| Formula | Symmetry | Theory | Shear modulus [GPa] | Young's modulus [GPa] |
|---|---|---|---|---|
| EuVO4 | I41/amd | r2SCAN | 46 | 123 |